First-principles data

Q: What does RPBE give for Zr solute at the hcp Ru Σ7 (0001) twist grain boundary (one solute atom per 1.33 nm²) (remark: the same calculation in r2SCAN missed its lab check)?
A: The min E$_{seg}$ vs. substitutional solute in bulk Ru (E$_{seg}$ < 0: segregation favored) is -0.58 eV.